DFT results

[r2SCAN] Nb2InB (P63/mmc): heat of formation = -0.5 eV atom⁻¹
[r2SCAN] AlCu₅ (Cmmm, no. 65): interband contribution to ε2 at 3 eV = 11, interband contribution to ε2 at 5 eV = 6.3